La-doped wurtzite Zn0.67Mg0.33O with La on 8.33% of cation sites and charge-compensating vacancies on 4.17% of cation sites, 0 GPa, one Zn26Mg16La4O48 quasirandom supercell, spatially uniform +P to −P switching through P6_3/mmc by r2SCAN+rVV10 (remark: not checked against measurements; includes an atom's hop to another site) => ferroelectric polarization P_s along c, half of the total reversal 2P_s 81.0 μC/cm2